First-principles data

Formula; Symmetry; Functional; Result
In2 N4 Sr3; C2/c; r2SCAN; "conduction-band density-of-states effective mass 0.20 m₀; effective density of states for electrons at T = 300 K 2.2e+18 cm⁻³; spacing of the two lowest CBs 1.44 eV; effective hole mass 0.95 m₀; hole DOS effective mass 1.1 m₀; 300 K effective density of valence-band states NV 2.9e+19 cm⁻³"
Cu1 In8 Sr2; P4/mmm; r2SCAN; "electric field gradient (EFG) Vzz at strontium nuclei 1.06 ×10²¹ V/m²; electric field gradient asymmetry η at the strontium nucleus 0.00; absolute value of the nuclear quadrupole coupling constant of strontium 7.83 MHz; highest-frequency Sr NQR line 1.30 MHz; electric field gradient (EFG) Vzz at copper nuclei -0.68 ×10²¹ V/m²; electric field gradient asymmetry η at the copper nucleus 0.00"
Ac5 As2 Cl1 O10; C2/m; r2SCAN; "ΔE_hull 0.0 meV per atom; energy of cohesion 6.05 eV per atom; mass per unit volume 7.43 g/cm^3; E_form (SOC) -3.099 eV per atom"
K2PoCl8; C2/m; r2SCAN+rVV10 shifted to the HSE06 gap; "photon energy at which the direct absorption coefficient reaches 1 μm⁻¹ 4.11 eV; theoretical absorption threshold measured from the band-gap energy 0.01 eV; photon energy at which the direct absorption coefficient reaches 10 μm⁻¹ 4.55 eV; absorption coefficient at 589 nm from direct transitions 0.00 per μm; ideal solar cell efficiency for a 0.5 μm thick absorber with direct absorption only 0.0 %"
Mg3(TeO3)2Br2; C2/m; HSE06; theoretical energy gap 4.5 eV
S3 Sn1 Ta1; Pnma; r2SCAN+rVV10; "spectral reflectance R(λ) at 450 nm 29 %; spectral reflectance R(λ) at 550 nm 35 %; spectral reflectance R(λ) at 633 nm 42 %; spectral reflectance R(λ) at 650 nm 44 %"
ordered Zr0.5Ti0.5S3; Pm; r2SCAN+rVV10; cell volume per atom 20 Å^3/atom
O8 Pd1 Re2; P-3; r2SCAN+rVV10; cell volume per atom 16 Å^3/atom
Ba6 N1 P2 Se1; P21/c; r2SCAN+rVV10; "minimum Ba–N interatomic distance 2.72 Å; minimum Ba–Se interatomic distance 3.17 Å; minimum Ba–P interatomic distance 3.22 Å"
BaHoAgSe3; Cmcm; r2SCAN+rVV10; "conduction-band effective mass along a 0.37 m₀; electron effective mass along b 0.97 m₀; conduction-band effective mass along c 1.0 m₀"
B7 Cr1 Sc3; Cmcm; r2SCAN; "44 component of the elastic stiffness tensor in Voigt notation 212 GPa; 55 component of the elastic stiffness tensor in Voigt notation 210 GPa; 66 component of the elastic stiffness tensor in Voigt notation 197 GPa"
Ti2InN; P63/mmc; r2SCAN; electronic DOS at the Fermi energy 0.56 per eV per atom
Ca1 Ga2 Pt1 Zn1; Imm2; r2SCAN; "width of the hyperbolic region 0.00 eV; average interband ε₂ between 800 and 2500 nm 29"
Cr1 S3 Sc1; R-3; r2SCAN shifted to the HSE06 gap; "real part of the refractive index at 589 nm with the electric field perpendicular to c 3.79; refractive index nc at 589 nm 3.80"
TaFeCoSn; F-43m; r2SCAN; "unscreened free-carrier plasma energy ħω_p 2.52 eV; ħω of the lowest plasmon 19.53 eV; onset of interband transitions 0.39 eV; percentage of solar radiation absorbed by an opaque slab 49 %; daylight transmittance of a 10 nm film 14 %; average interband ε₂ between 800 and 2500 nm 13"
Co2 O7 P2; P21/c; r2SCAN+U; splitting between the top valence band and the next same-spin band 0.00 eV